With SCAN, we obtain for the neutral Li(Al) defect (site 1 of 2) in monoclinic Li2AgAl3O6 (lithium silver aluminum oxide) (C2/m, #12) (supercell size: 36 atoms) (remark: doubtful) a net spin moment of the cell of 2 μB.